* WC-type molybdenum mononitride (P-6m2), (11-20) surface plane, 5.7 Å film: LDA (remark: doubtful: it includes the strain energy of another functional's geometry) surface energy σ 2.55 J m-2
* HfTa$_2$C$_3$ (P-3m1), (10-10) surface plane, 11.1 Å film: PBE surface energy σ 3.68 J m-2
* gamma-titanium aluminide (P4/mmm), (110) surface plane, 11.9 Å film: EAM (force field) surface energy σ 1.18 J m-2
* Ga3AsSb2 (Imm2), (010) surface, 12.7 Å film: PET-MAD-S 1.6 (machine-learned potential) surface energy σ 0.55 J m-2
* Y2PtZn (P4/mmm), (110) surface, 12.6 Å film: LDA (remark: doubtful: it includes the strain energy of another functional's geometry) surface energy σ 1.25 J m-2
* SrTaNO$_2$ (Pmc2$_1$), (010) surface plane, 23.0 Å film: r2SCAN (remark: doubtful: it includes the strain energy of another functional's geometry) surface energy σ 1.90 J m-2
* (0 1 0)-oriented Zn4SSeTe2 surface (#8), 10.4 Å film: Stillinger-Weber (force field) surface energy σ 0.83 J m-2
* In$_4$AlAs$_5$ (R3m), (11-20) surface plane, 6.5 Å film: RPBE (remark: doubtful: it includes the strain energy of another functional's geometry) surface energy σ 0.43 J m-2
* ReSb$_4$ (P-1), (010) surface plane, 12.9 Å film: PET-OMAD-S (machine-learned potential) surface energy σ 0.61 J m-2
* CoPtCu$_5$ (Cm), (010) surface plane, 6.5 Å film: PET-OMat-S (machine-learned potential) surface energy σ 1.74 J m-2
* t-hafnium dioxide, (100) surface plane, 7.2 Å film: PBEsol (remark: doubtful: it includes the strain energy of another functional's geometry) surface energy σ 1.15 J m-2
* Na3HF2 (C2/m), (100) surface, 10.0 Å film: PBEsol (remark: doubtful: it includes the strain energy of another functional's geometry) surface energy σ 0.55 J m-2
* PdNiSi$_2$ (P2$_1$/m), (001) surface plane, 11.7 Å film: PBE (remark: doubtful: it includes the strain energy of another functional's geometry) surface energy σ 1.69 J m-2
* silver copper sulfide (AgCuS) (Cmcm), (010) surface plane, 10.1 Å film: PET-MAD-S 1.6 (machine-learned potential) surface energy σ 0.44 J m-2
* Heusler MnRh$_2$Sn, (110) surface plane, 8.8 Å film: PET-OMat-S (machine-learned potential) surface energy σ 1.35 J m-2
* BAl2As2Sb (Imm2), (100) surface, 5.8 Å film: MACE-MPA-0 (machine-learned potential) surface energy σ 0.54 J m-2
* wurtzite aluminium phosphide, (10-10) surface plane, 6.7 Å film: r2SCAN+rVV10 surface energy σ 1.01 J m-2
* L12 Fe3Pt (Pm-3m), (111) surface, 8.6 Å film: PBEsol (remark: doubtful: it includes the strain energy of another functional's geometry) surface energy σ 2.28 J m-2
* TiTa2Si6 (C222), (001) surface, 13.1 Å film: vdW-DF2 (remark: doubtful: it includes the strain energy of another functional's geometry) surface energy σ 1.93 J m-2
* yttrium dodecaboride (YB$_{12}$) (Fm-3m), (001) surface plane, 11.2 Å film: PBE surface energy σ 3.65 J m-2
* CsTlClI (P4mm), (110) surface plane, 13.7 Å film: r2SCAN surface energy σ 0.09 J m-2
* elemental silver (Ag), (111) surface plane, 4.8 Å film: PBEsol (remark: doubtful: it includes the strain energy of another functional's geometry) surface energy σ 0.99 J m-2; vs measured: Ag (Fm-3m): mean surface energy 1.14 J/m²
* MgScAlO$_4$ (R3m), (11-20) surface plane, 6.5 Å film: revPBE (remark: doubtful: it includes the strain energy of another functional's geometry) surface energy σ 1.13 J m-2
* B2 nickel monoaluminide (Pm-3m), (110) surface plane, 12.2 Å film: PBEsol surface energy σ 1.80 J m-2